Simulation summary

| crystal | symmetry | system | method | result | experimental value |
|---|---|---|---|---|---|
| Ta6Fe16Ge7 | Fm-3m | - | r2SCAN+DMFT at 600 K with a fixed double counting, paramagnetic | paramagnetic DMFT band gap 0.0 eV; DMFT local moment μ_loc (instantaneous) 1.878 Bohr magnetons; long-time local moment from DMFT 0.64 Bohr magnetons | - |
| Ba2BiIrO6 | R-3 | j: 0.3, double counting: following, bands: pbesol, kelvin: 600 | PBEsol+DMFT at 600 K with J = 0.3 eV, paramagnetic | paramagnetic DMFT band gap 0.0 eV; max. long-lived local moment mz (DMFT, PM phase) 1.23 Bohr magnetons; largest instantaneous local magnetic moment along one axis from DMFT 1.751 Bohr magnetons | - |
| MnPd2 | Pnma | double counting: fixed, kelvin: 600 | r2SCAN+DMFT at 600 K with a fixed double counting, paramagnetic | paramagnetic DMFT band gap 0.0 eV; max. long-lived local moment mz (DMFT, PM phase) 4.09 Bohr magnetons; largest instantaneous local magnetic moment along one axis from DMFT 4.17 Bohr magnetons | - |
| Ti5Ge3 | P63/mcm, #193 | - | PBEsol+DMFT at 600 K with a fixed double counting, paramagnetic | paramagnetic DMFT band gap 0.0 eV; DMFT mass enhancement 1.25; coefficient of the T-linear electronic heat capacity per formula unit in DMFT 16.1 mJ/(mol K²); largest instantaneous local magnetic moment along one axis from DMFT 1.65 Bohr magnetons; max. long-lived local moment mz (DMFT, PM phase) 0.19 Bohr magnetons | band gap = 0 eV (metallic, no gap) |
| TiMoB2 | Pmc21, #26 | double counting: fixed, bands: pbesol, kelvin: 600 | PBEsol+DMFT at 600 K with a fixed double counting, paramagnetic | paramagnetic DMFT band gap 0.0 eV; DMFT mass enhancement 1.10; coefficient of the T-linear electronic heat capacity per formula unit in DMFT 1.9 mJ/(mol K²); max. long-lived local moment mz (DMFT, PM phase) 0.10 Bohr magnetons; largest instantaneous local magnetic moment along one axis from DMFT 1.72 Bohr magnetons | - |
| Ti2VO4 | Fdd2, #43 | u: 7.0, double counting: following, bands: r2scan, kelvin: 600 | r2SCAN+DMFT at 600 K with U = 7 eV, paramagnetic | paramagnetic DMFT band gap 0.0 eV; max. long-lived local moment mz (DMFT, PM phase) 2.44 Bohr magnetons; largest instantaneous local magnetic moment along one axis from DMFT 2.66 Bohr magnetons | - |
| Mn3Pt5 | Cmmm, #65 | - | r2SCAN+DMFT at 600 K with a fixed double counting, paramagnetic | paramagnetic DMFT band gap 0.0 eV; largest instantaneous local magnetic moment along one axis from DMFT 4.04 Bohr magnetons; max. long-lived local moment mz (DMFT, PM phase) 3.90 Bohr magnetons | - |
| Ti3CSb | Cmcm | - | r2SCAN+DMFT at 600 K with a fixed double counting, paramagnetic | paramagnetic DMFT band gap 0.0 eV; DMFT mass enhancement 1.17; coefficient of the T-linear electronic heat capacity per formula unit in DMFT 7.1 mJ/(mol K²); largest instantaneous local magnetic moment along one axis from DMFT 1.60 Bohr magnetons; max. long-lived local moment mz (DMFT, PM phase) 0.09 Bohr magnetons | - |
| CaLaNi | Cmcm, #63 | - | r2SCAN+DMFT at 600 K with a fixed double counting, paramagnetic | paramagnetic DMFT band gap 0.0 eV; DMFT mass enhancement 1.04; largest instantaneous local magnetic moment along one axis from DMFT 0.97 Bohr magnetons; max. long-lived local moment mz (DMFT, PM phase) 0.04 Bohr magnetons | - |
| ZrRh3Ge2 | P21/m, #11 | double counting: fixed, bands: pbesol, kelvin: 600 | PBEsol+DMFT at 600 K with a fixed double counting, paramagnetic | paramagnetic DMFT band gap 0.0 eV; DMFT mass enhancement 1.09; coefficient of the T-linear electronic heat capacity per formula unit in DMFT 5.5 mJ/(mol K²); long-time local moment from DMFT 0.05 Bohr magnetons; DMFT local moment μ_loc (instantaneous) 1.21 Bohr magnetons | - |
| Ti2Ta3B6 | Cmmm | - | PBEsol+DMFT at 600 K with a fixed double counting, paramagnetic | paramagnetic DMFT band gap 0.0 eV; DMFT mass enhancement 1.10; coefficient of the T-linear electronic heat capacity per formula unit in DMFT 5.2 mJ/(mol K²); largest instantaneous local magnetic moment along one axis from DMFT 1.56 Bohr magnetons; max. long-lived local moment mz (DMFT, PM phase) 0.00 Bohr magnetons | - |
| TaNb2C2 | R-3m, #166 | - | PBEsol+DMFT at 600 K with a fixed double counting, paramagnetic | paramagnetic DMFT band gap 0.0 eV; DMFT mass enhancement 1.06; coefficient of the T-linear electronic heat capacity per formula unit in DMFT 4.3 mJ/(mol K²); DMFT local moment μ_loc (instantaneous) 1.679 Bohr magnetons; long-time local moment from DMFT 0.08 Bohr magnetons | - |